{"compound": "4H-SiC", "space_group": "No. 186", "system": "B–vacancy complex (BSi–VSi), lowest formation energy configuration for each q", "method": "DFT-r2SCAN", "remark": "the spin is unsure; the pair may not be bound; not checked against measurements", "P_min (q = -2, EF at VBM), lowest principal value of the elastic dipole tensor Pij (P > 0 for expansion) [eV]": -9.8, "intermediate principal double-force moment of the defect (elastic dipole, positive = expansive), charge -2, Fermi level at the top of the valence band [eV]": -4.7, "largest principal value of the elastic dipole tensor in charge state -2 with the Fermi level at the VBM (positive for lattice expansion) [eV]": -0.3}
{"compound": "monoclinic HfO2", "space_group": "No. 14", "system": "Lu–S complex (LuHf–SO), lowest formation energy configuration for each q", "method": "DFT-r2SCAN", "remark": "not checked against measurements", "P_min (q = +3, EF at VBM), lowest principal value of the elastic dipole tensor Pij (P > 0 for expansion) [eV]": 6.7, "intermediate principal double-force moment of the defect (elastic dipole, positive = expansive), charge +3, Fermi level at the top of the valence band [eV]": 20.0, "largest principal value of the elastic dipole tensor in charge state +3 with the Fermi level at the VBM (positive for lattice expansion) [eV]": 22.4}
{"compound": "alpha-GaN", "system": "As–Ga complex (As_N–Ga_i), lowest formation energy configuration for each q", "method": "DFT-r2SCAN", "remark": "not checked against measurements", "P_min (q = +1, EF at VBM), lowest principal value of the elastic dipole tensor Pij (P > 0 for expansion) [eV]": 39.3, "intermediate principal double-force moment of the defect (elastic dipole, positive = expansive), charge +1, Fermi level at the top of the valence band [eV]": 42.2, "largest principal value of the elastic dipole tensor in charge state +1 with the Fermi level at the VBM (positive for lattice expansion) [eV]": 58.4}
{"compound": "α-Al2O3", "system": "Zn–H complex (Zn_Al–H_i), lowest formation energy configuration for each q", "method": "DFT-r2SCAN", "remark": "not checked against measurements", "lowest principal elastic dipole moment at charge 0 (positive sign: defect expands the lattice) [eV]": 6.9, "P2 (q = 0), elastic dipole tensor eigenvalue with P1 ≤ P2 ≤ P3 (positive for expansion) [eV]": 12.6, "largest principal value of the elastic dipole tensor in charge state 0 (positive for lattice expansion) [eV]": 15.4}